First-principles data

Task: estimate the WC result for the (100) surface of NbPd4 in I4/m (9.4 Å film).
Answer: density of electronic states g(E) within roughly 0.2 eV on either side of the Fermi level 0.677 states/eV per atom

Q: What does r2SCAN give for the magnesium copper antimonide MgCuSb in P6₃mc, No. 186?
A: The density of electronic states g(E) within roughly 0.2 eV on either side of the Fermi level is 0.084 states/eV per atom.

Task: estimate the HSE06 result for a slab model of the (111) surface of intermetallic SrTl₃ (~8 Å thick, outermost Sr replaced by La) (remark: doubtful: the k-mesh, or the interpolation on it, may be too coarse).
Answer: density of electronic states g(E) within roughly 0.2 eV on either side of the Fermi level 0.543 states/eV per atom

Q: What does r2SCAN give for the scandium ruthenium cobalt phosphide ScRuCoP₂ in I4̄m2, No. 119?
A: The density of electronic states g(E) within roughly 0.2 eV on either side of the Fermi level is 0.408 states/eV per atom.